We ran r2SCAN meta-GGA on A15 AuZr$_{3}$ (-3% (110) biaxial strain, out-of-plane dimension fixed) and found that its density of states N(E) averaged over approximately E$_{F}$ ± 0.2 eV is 0.931 states/eV per atom, its strain energy per atom is 36.01 meV atom⁻¹ and its average of the two in-plane principal stresses (tension taken as positive) is -9.844 GPa.
When In$_{4}$B$_{2}$Sb$_{3}$As$_{3}$ (P$\bar{4}$m2) is calculated with PET-MAD-S 1.6 (machine-learned potential), the ΔH$_{f}$ is 0.08 eV atom⁻¹.
We ran LAK on Ba$_{5}$Sb$_{2}$OTe (P4/mmm) and found that its atomic volume is 40.2 Å³/atom.
When NbS$_{2}$ (P$\bar{6}$m2) is calculated with SCAN+rVV10, the density of states N(E) averaged over approximately E$_{F}$ ± 0.4 eV is 0.686 states/eV per atom.
We ran PET-MAD-S 1.6 (machine-learned potential) on HfIn$_{2}$MgO$_{6}$ (R$\bar{3}$) and found that its atomic volume is 12.4 Å³/atom.
When 1T-NbSe$_{2}$ (P$\bar{3}$m1) is calculated with GFN1-xTB (tight binding), the bulk elastic modulus is 72 GPa. In experiments on NbSe2 (P63/mmc), the bulk modulus is 41 GPa.
We ran r2SCAN+D3(BJ) on Nb$_{12}$TiTa$_{2}$ (I4/m) and found that its calculated bandgap energy is 0.00 eV.
When Hf4ZrSe8Te2 (P3m1) is calculated with r2SCAN+rVV10, the atomic volume is 26.4 Å³/atom.
When C$_{3}$H$_{4}$I$_{2}$O$_{2}$ (P2$_{1}$/c) (P = 1.5 GPa) is calculated with r2SCAN+D3(BJ)-ATM, the harmonic mean of the directional hole effective masses is 1.684 m_0.
We ran r2SCAN+D3(BJ)-ATM on C10H5ClO3 (P-1) (remark: doubtful) and found that its harmonic mean of the directional hole effective masses is 6.578 m_0.
We ran r2SCAN+D3(BJ) on CH$_{7}$P$_{7}$O$_{4}$ (Pc) and found that its CBM effective mass is 2.53 m_0.
When MgScGa6 (P4/mmm) is calculated with r2SCAN meta-GGA, the bulk elastic modulus is 70 GPa.
When InCuSe$_{2}$ (R$\bar{3}$m) is calculated with SevenNet-l3i5 (machine-learned potential), the c$_{11}$ is 81.68 GPa, the c$_{12}$ is 62.63 GPa, the c$_{13}$ is 49.06 GPa, the c$_{33}$ is 94.87 GPa and the c$_{44}$ is 8.73 GPa.
We ran DFT (PBEsol) on CrZn3 (I4/mmm) (spins alternating (110) planes) and found that its magnetic moment is 0.00 μB/atom.
When Li7Al3 (C2/m) is calculated with r2SCAN meta-GGA, the ρ is 1.341 g/cm3, the average nearest-neighbor distance is 2.675 angstrom, the lattice parameter a is 12.93 angstrom, the lattice constant b is 4.584 angstrom, the lattice constant c is 5.542 angstrom and the angle between the a and c axes of the conventional cell is 102.4 degrees.
When La5Cd2Sn (I4/mcm) (on the lattice of La5Zn2Sn) is calculated with HSE06 hybrid DFT, the density of states N(E) averaged over approximately E$_{F}$ ± 0.4 eV is 0.939 states/eV per atom.
We ran r2SCAN meta-GGA on TaSi (Cmmm) and found that its atomic volume is 15.6 Å³/atom.
When Pb$_{2}$RbF$_{5}$ (I4/mmm) is calculated with vdW-DF3-opt2, the c$_{33}$ is 33.54 GPa, the c$_{44}$ is 8.43 GPa, the Hill-averaged Poisson ratio is 0.282, the polycrystalline longitudinal sound velocity is 2.773 km s⁻¹, the transverse wave speed c$_{T}$ in a polycrystalline solid is 1.528 km s⁻¹ and the θ$_{D}$ from the mean sound velocity is 192.1 K.
When In$_{2}$AgAu$_{2}$Pt (R3m) (P = 4.5 GPa) is calculated with r2SCAN meta-GGA, the lattice parameter a is 4.092 angstrom, the lattice constant c is 25.30 angstrom, the ρ is 12.58 g/cm3, the average nearest-neighbor distance is 2.716 angstrom, the shortest Au–neighbor distance in the first coordination shell is 2.693 angstrom and the longest Au bond length in the first coordination shell is 2.900 angstrom.
We ran PET-OMat-S (machine-learned potential) on Cu$_{3}$AuMg$_{2}$ (R$\bar{3}$m) and found that its atomic volume is 15.6 Å³/atom.
When Ni$_{5}$Fe$_{4}$ (I4/m) is calculated with DFT (PBEsol), the density of states N(E) averaged over approximately E$_{F}$ ± 0.2 eV is 0.969 states/eV per atom, the near-E$_{F}$ spin polarization is -59.65 % and the highest spin moment of any atom is 2.573 μ_B.
We ran OFR2 on AgScS2 (P3m1) and found that its CBM effective mass is 0.90 m_0.
We ran MACE-MPA-0 (machine-learned potential) on Sn$_{4}$Ca$_{2}$Sr (Immm) and found that its atomic volume is 31.7 Å³/atom.
When PdRhTi$_{6}$ (Pm$\bar{3}$) is calculated with DFT (PBEsol), the density of states N(E) averaged over approximately E$_{F}$ ± 0.2 eV is 1.418 states/eV per atom.
When ordered In$_{0.6}$Al$_{0.4}$Sb$_{0.6}$P$_{0.4}$ (C2/m) is calculated with DFT (PBEsol) (remark: doubtful), the density of states N(E) averaged over approximately E$_{F}$ ± 0.2 eV is 0.351 states/eV per atom.
We ran PET-OMat-S (machine-learned potential) on Fe4IrAl5 (P4/mmm) (+1.6% biaxial strain in the (001) plane, other dimensions held) and found that its strain energy per atom is 7.228 meV atom⁻¹ and its average of the two in-plane principal stresses (tension taken as positive) is 5.638 GPa.
When Ga$_{5}$Co$_{4}$Fe (P4/mmm) is calculated with DFT (PBEsol) (remark: doubtful: two programs disagree under PBEsol), the 589 nm extinction coefficient is 2.897 and the refractive index at a wavelength of 193 nm is 2.491.
We ran HSE06 hybrid DFT on a sheet of SnGeSb4Se8 (remark: doubtful: it includes the strain energy of another functional's geometry) and found that its ΔH$_{f}$ is -0.22 eV atom⁻¹.
We ran r2SCAN meta-GGA on Fe$_{2}$Pr$_{2}$O$_{3}$Se$_{2}$ (I4/mmm) (biaxially strained by -1.5% in the (001) plane) and found that its magnetic moment is 1.33 μB/atom.
When a sheet of BiTeCl is calculated with r2SCAN meta-GGA, the lattice parameter a is 4.283 angstrom, the average nearest-neighbor distance is 2.975 angstrom and the thickness between the outermost atoms is 3.358 angstrom.
We ran r2SCAN meta-GGA on Pd$_{4}$TiHf$_{2}$P$_{4}$ (Pm) and found that its atomic volume is 16.1 Å³/atom.
When ZnSn$_{2}$S$_{3}$ (I4/mmm) is calculated with rVV10, the ΔH$_{f}$ is -0.57 eV atom⁻¹.